Simulation summary

formula	space group	case	theory	remark	energy relative to the I4mm order [meV/atom]
BiTi2Sc2Sb	Cmcm	-	HSE06	doubtful: it includes the strain energy of another functional's geometry	3.639
La2Lu2SiGeO	Cmcm	-	HSE06	doubtful: it includes the strain energy of another functional's geometry	0.549
VLaSrO4	Cmmm	-	OFR2	doubtful: it includes the strain energy of another functional's geometry	5.846
Ca4K4AsP3	Pmm2	-	HSE06	-	0.074
Nb4Ru4CN3	Amm2	-	HSEsol	doubtful: it includes the strain energy of another functional's geometry	-3.645
Ca4Cs4AsPSb2	C2	-	HSE06	doubtful: it includes the strain energy of another functional's geometry	-9.560
Zr4Si4Te2SeS	Aem2	-	r2SCAN	doubtful: it includes the strain energy of another functional's geometry	6.951
Al2Rh3IrW2	Cmmm	-	HSE06	doubtful: it includes the strain energy of another functional's geometry	-0.289
GaAlPd5Ca	Cmcm	-	LDA	doubtful: it includes the strain energy of another functional's geometry	0.322
SrRu2GeAs	Fmm2	Fmm2 order	LDA	doubtful: it includes the strain energy of another functional's geometry	0.879
Cu4PdAg3Hf4	Amm2	-	PET-MAD-S 1.6 (machine-learned potential)	-	-0.404
Ag2V3TiZr6	Cmmm	-	SevenNet-l3i5 (machine-learned potential)	-	-0.418